Simulation summary

formula, symmetry, system, method, remark, lowest eigenvalue of the elastic dipole tensor in charge state 0 (positive for lattice expansion) [eV], intermediate eigenvalue of the elastic dipole tensor in charge state 0 (positive for lattice expansion) [eV], largest eigenvalue of the defect force-dipole tensor at charge 0 (positive when the defect expands the lattice) [eV]
α-Al2O3, R-3c, "Ga on Al's site next to Y on Al's site, in its lowest form at each charge", DD-r2SCAN, not checked against measurements, 18.9, 32.1, 32.1